Computed values

Compound  Space group  Case  lab value  Method  Remark  Result
rhombohedral ordered Mg0.25Hg0.5Zn0.25Te  R3m, no. 160  (11-20)-oriented surface, 9.0 Å film  -  PBEsol  -  calculated smallest direct gap 1.170 eV
orthorhombic WSnS4  Pmmn, no. 59  -  -  HSE06  doubtful: it includes the strain energy of another functional's geometry  energy of formation -0.27 eV/atom
tetragonal ordered Ba2SrAl0.5Ga0.5O  I4/mmm, no. 139  -  -  r2SCAN  -  elastic Debye temperature 228.2 K
tetragonal Mg3SnSe4  I-42m, no. 121  -  -  PBEsol  -  calculated widest gap near the Fermi level 1.008 eV; calculated gap between filled and empty levels 1.008 eV
tetragonal LaYAgZn  P4mm, no. 99  Zr-on-Y substitution, 1 in 8  -  PBEsol  -  density of states within about 0.4 eV of the Fermi level 0.937 states/eV per atom
ScGa2AlO6  C2/c  -  -  B1WC  -  calculated band gap 4.65 eV
monoclinic Au3SnP7  P21/m, no. 11  Al-on-Sn substitution, 1 in 4  -  BLYP+D3  -  calculated gap between filled and empty levels 0.000 eV
monoclinic ordered AlP0.4As0.6  C2, no. 5  (100)-oriented surface, 17.7 Å film  -  r2SCAN  -  calculated smallest direct gap 0.864 eV
monoclinic ordered LaYbSe2.5S0.5  Cm, no. 8  -  -  PBEsol  -  bulk modulus 70 GPa
orthorhombic Sr2Ir4InGe3  C222, no. 21  Cu-on-Ge substitution (4-fold site), 1 in 9  -  PBEsol  -  substitution energy 0.97 eV
orthorhombic Mg2SiO4  Fddd, no. 70  -  Mg2SiO4 (forsterite, Pnma): band gap 8.4 eV (single crystal)  AM05  -  calculated band gap 4.25 eV
orthorhombic Ta5NbMo6  Immm, no. 71  (001)-oriented surface, 13.5 Å film  -  LDA  -  density of states within about 0.2 eV of the Fermi level 0.839 states/eV per atom
tetragonal VMo2  I4/mmm, no. 139  neutral vacant Mo site, 27-atom cell, Mo-rich  -  r2SCAN+SOC  doubtful: it includes the strain energy of another functional's geometry  defect formation energy 4.12 eV
tetragonal LaV2Si2C  P4/mmm, no. 123  Al-on-Si substitution, 1 in 8  -  HSE06  -  density of states within about 0.4 eV of the Fermi level 0.389 states/eV per atom
HfSn3S5Se3  Pm  sheet, 1 layer  -  rVV10  -  cleavage energy 0.35 J/m2
monoclinic K2CaBr4  C2/m, no. 12  (100)-oriented surface, 12.2 Å film  -  r2SCAN+D3(BJ)-ATM  -  ionization energy 6.42 eV
orthorhombic CuNiAl3  Cmcm, no. 63  -  -  rev-vdW-DF2  doubtful: it includes the strain energy of another functional's geometry  energy of mixing from Ni2Al3 and Cu2Al3 in the I4/mmm structure 26.60 meV/atom
B11 TiAu  -  Pd-on-Au substitution, 1 in 16  -  PBEsol  -  density of states within about 0.4 eV of the Fermi level 0.607 states/eV per atom
orthorhombic Ru2Cu7PtAl4  Amm2, no. 38  -  -  r2SCAN  -  calculated band gap 0.00 eV
monoclinic Sc2Pd2Ge  C2/c, no. 15  (110)-oriented surface, 9.5 Å film  -  AM05  -  calculated band gap 0.00 eV
monoclinic Fe2Nb2O7  C2/m, no. 12  (010)-oriented surface, 12.1 Å film  -  r2SCAN  -  largest spin moment on one atom 3.577 μB
tetragonal HfMn2P2  I4/mmm, no. 139  (100)-oriented surface, 7.6 Å film  -  PBEsol  -  calculated band gap 0.00 eV
cubic LiTaRuSi  F-43m, no. 216  -  -  PBEsol  -  energy of formation -0.52 eV/atom
tetragonal PuOI  P4/nmm, no. 129  freestanding sheet, 2 layers  -  LDA+U  -  largest spin moment on one atom 5.181 μB